Calculated properties

Within ωB97M-V/C-PCM//B3LYP-D4 with no outer waters and a literature proton hydration energy, the reduction half-cell [Ge(OH)3(H2O)2]⁺ + 2 e⁻ ⇌ [Ge(OH)3]⁻ + 2 H2O (aqueous) (remark: the same calculation in ωB97M-V/SMD missed its lab check) is found to have an E° vs SHE of -0.06 V. the aqueous half-reaction [RuF(OH)4(H2O)]⁻ + e⁻ ⇌ [RuF(OH)4(H2O)]²⁻ was studied in r2SCAN-D4/SMD//B3LYP-D4 with 12 explicit outer waters (remark: the method's mean absolute error on like measurements is 0.30 V; a structure keeps a stray imaginary mode), where its E° vs SHE equals -0.52 V.